Computed values

Within r2SCAN Berry phase and orbital centroids, hBN with C on B(0,0) N(1,1) and O on N(2,0) and Be on B(2,1) is found to have a Stark dipole of 16.6 D.